{"formula": "Ir3Sc gate on amorphous Al2O3", "xc": "r2SCAN with HSE06 band edges", "remark": "a learned potential made the glass; doubtful", "hole barrier [eV]": 4.16}